Computed values

compound	case	theory	remark	passivation reaction energy (negative if exothermic) exchanging atoms with grey As and graphite (Fermi level at mid-gap of 4H-SiC) [eV]
As incorporated in place of trivalent C (bonded to three Si) near the interface between SiO2 and basal-plane 4H-SiC	1.0 Å into the 4H-SiC from interface 2, the C face, (000-1), of 4H-SiC against SiO2	hybrid DFT (HSE06)	one site in one model; not checked against measurements	-0.39